Computed values

Q: What does EAM (force field) give for PtCu4Co3 (P3m1) (+2.4% biaxial strain parallel to (0001))?
A: The strain energy is 10.89 meV/atom and the mean in-plane stress (negative in compression) is 5.785 GPa.

Task: estimate the SevenNet-0 (machine-learned potential) result for stannite Cu2MnSnSe4 (I-42m) (+5.4% shear strain between [001] and [100]).
Answer: strain energy 3.922 meV/atom and shearing stress (τ) 0.955 GPa

Task: estimate the PBE result for CoCuAl (F-43m) (+1.5% biaxial strain in the (111) plane, other dimensions held) (remark: doubtful).
Answer: strain energy 3.845 meV/atom

Q: What does SevenNet-l3i5 (machine-learned potential) give for Cu2La2SrO6 (I4/mmm) (uniaxial ε_[100] = -3%, ε_⊥ = 0)?
A: The strain energy is 9.494 meV/atom and the axial stress under uniaxial loading (tensile positive) is -7.822 GPa.

Task: estimate the MACE-MPA-0 (machine-learned potential) result for Nb5N6 (P63/mcm) (+1.5% biaxial strain in the (0001) plane).
Answer: strain energy 8.451 meV/atom and mean in-plane stress (negative in compression) 7.835 GPa

Q: What does PBEsol give for CdZnSeTe (R3m) (+0.5% uniaxial strain along [1-100])?
A: The strain energy is 0.087 meV/atom and the axial stress under uniaxial loading (tensile positive) is 0.278 GPa.

Q: What does r2SCAN give for AlScY2N4 (R-3m) (+1.5% biaxial strain parallel to (10-10))?
A: The strain energy is 6.078 meV/atom and the mean in-plane stress (negative in compression) is 5.153 GPa.

Task: estimate the PBE result for AlGaYN3 (Cm) (uniaxial ε_[001] = +1.5%, ε_⊥ = 0).
Answer: strain energy 1.917 meV/atom and axial stress under uniaxial loading (tensile positive) 3.446 GPa

Task: estimate the PET-OMAD-S (machine-learned potential) result for ordered PdSe0.75S1.25 (R3) (+0.8% biaxial strain parallel to (0001)).
Answer: strain energy 0.834 meV/atom and mean in-plane stress (negative in compression) 0.904 GPa

Q: What does r2SCAN give for ordered Ge0.9Si0.1 (I-4m2) ((001) biaxial strain, ε_∥ = +2.4%, ε_⊥ = 0)?
A: The strain energy is 12.79 meV/atom and the mean in-plane stress (negative in compression) is 3.873 GPa.

Q: What does CHGNet 0.3.0 (machine-learned potential) give for YbAu2In (Fm-3m) (-0.75% biaxial strain in the (111) plane)?
A: The strain energy is -1.609 meV/atom and the mean in-plane stress (negative in compression) is 1.341 GPa.

Q: What does rev-vdW-DF2 give for Ge2As2Te5 (P-3m1) (+3% biaxial strain parallel to (0001))?
A: The strain energy is 12.59 meV/atom and the mean in-plane stress (negative in compression) is 2.346 GPa.

Q: What does r2SCAN+D3(BJ)-ATM give for HfTiO4 (C2/m) (+3% biaxial strain in the (010) plane)?
A: The strain energy is 23.32 meV/atom and the mean in-plane stress (negative in compression) is 9.082 GPa.

Task: estimate the PET-OMat-S (machine-learned potential) result for ordered Sb2Te0.5Se0.5 (P-3m1) (under uniaxial strain of +2.25% in the [0001] direction).
Answer: strain energy 1.623 meV/atom and axial stress under uniaxial loading (tensile positive) 0.778 GPa

Task: estimate the r2SCAN result for a two-dimensional (2D) nanosheet of vanadium disulfide (uniaxial ΔL/L_0 = +3% along the in-plane direction orthogonal to a shortest lattice vector) (remark: doubtful).
Answer: strain energy 7.482 meV/atom

Task: estimate the MACE-MPA-0+D3(BJ) (machine-learned potential) result for 2H-tungsten diselenide (P6_3/mmc) (-4.5% biaxial strain parallel to (0001)).
Answer: strain energy 63.09 meV/atom and mean in-plane stress (negative in compression) -11.62 GPa